Computed values

With PBEsol on rescaled r2SCAN geometries, we obtain for cleavage through a sheet of Ge on Si sites in the (111) plane of CoSi$_2$ in No. 225 (fluorite-type structure, 2.05 Ge per nm² or 1 per 4 primitive cells of the plane, neutral cell, cut between atomic planes 1.53 Å apart, with Si outermost on both sides) (remark: not checked against measurements) an E$_{seg}$ per Ge atom (bulk → relaxed cleavage surface, negative values weaken cohesion) of -0.68 eV, a relative change in relaxed work of separation with respect to the pure crystal of -6.5 % and a relaxed W$_{sep}$ (total for the two surfaces) of 3.20 J/m2.
With hybrid DFT (HSE06), we obtain for Pd$_{\mathrm{In}}$ in InAl$_3$P$_4$ in No. 215 (an ordered alloy) an emission linewidth at 300 K for electron capture by the 0 charge state of 0.26 eV.
Calculations on SiO$_2$(0001) (α-quartz, 9.7 F per nm²) after adsorbing 4.2 HF per nm² (1.44 nm² cell) with r2SCAN+rVV10 (remark: a rebuilt layer, which a real surface needn't reach; from a provisional projection) yield a bond-averaged ICOHP before surface treatment for the retained back bonds to silicon of a raised surface oxygen atom binding 1 added H of -9.05 eV and an avg. intact O-Si back-bond ICOHP (after modification, lifted surface O bonded to 1 added H) of -9.54 eV.
Calculations on an α-In2Se3-type monolayer of Al2S2Se (S-Al-S-Al-Se from the bottom) (the polar form is the one with its fourfold metal below, in a form with sixfold metals and the middle anion centred (AbCaB), on its own relaxed lattice) with DFT (PBEsol) (remark: not checked against measurements) yield a relative energy (polar phase set to zero) of 136.71 meV per 5-atom cell.
With harmonic transition-state theory on rev-vdW-DF2, we obtain for the splitting of surface-bound N$_2$H$_4$ into 2 surface-bound NH$_2$ fragments on molybdenum(110) with a pre-existing iodine coverage of 6.2 atoms per nm² (1.12 nm² cell) (remark: this method missed its lab check on clean surfaces' barriers; only an estimate, as no saddle converged) a log10 of the rate constant of the forward reaction in s⁻¹ at 200 °C of 7.1, a log10 of the rate constant of the forward reaction in s⁻¹ at 300 °C of 8.3, a log10 of the rate constant of the forward reaction in s⁻¹ at 400 °C of 9.1 and a log10 of the reverse reaction rate per site in s⁻¹ at unit coverages and 300 °C of -14.1.
With DFT (r2SCAN), we obtain for an O atom (bonded to 4 In; to 3 In without the defect; 3.09 Å from the defect) at interstitial H (charge -1; as H on metal; nearest metals Zn at 1.7 Å, In at 1.9 Å, Zn at 2.9 Å, Zn at 3.3 Å and Zn at 3.4 Å) in amorphous In-Zn mixed oxide with a molar In-to-Zn ratio of 1:1 (remark: such values missed their lab check; a learned potential made the glass; usually not the lowest form at this charge; includes a lasting rearrangement of the glass) a nuclear quadrupole coupling constant C_Q of ¹⁷O of 2.52 MHz and an electric field gradient asymmetry parameter of 0.86.
Calculations on Si-N bond breaking by H$_3$PO$_4$(aq) in SiCN modeled as a SiF$_3$-N(CH$_3$)$_2$ cluster (3 further explicit waters, etchant at 1 mol/L, associative path) with LC-ωPBE-D3(BJ)/SMD//B3LYP-D4 (remark: this method missed its lab check) yield a free energy of the pre-reaction complex with respect to the isolated reactants at 25 °C of 31.2 kJ/mol, a Gibbs free energy of the first transition state (Si-O bond formation and 4 H transfers) relative to the separated reactants at 25 °C of 36.8 kJ/mol, a relative Gibbs energy of intermediate 1 (adduct, 25 °C, separated reactants = 0) of -53.2 kJ/mol, a relative free energy of TS2 at 25 °C (Si-O bond formation, separated reactants taken as zero) of -27.2 kJ/mol, a second-intermediate free energy referenced to the free reactants (adduct, 25 °C) of -66.4 kJ/mol and a Gibbs free energy of the third intermediate (adduct) relative to the separated reactants at 25 °C of -62.5 kJ/mol.
Calculations on the gas-phase reaction ZrCp(OH)3 → ZrCp(OH)2 + OH with a collision-limit estimate on CCSD(T)//PBE0-D3(BJ) (remark: not checked against measurements) yield a maximum possible log10 k∞ at 200 °C, k∞ in s⁻¹ of -36.3, a maximum possible log10 k∞ at 300 °C, k∞ in s⁻¹ of -26.9 and a maximum possible log10 k∞ at 400 °C, k∞ in s⁻¹ of -20.4.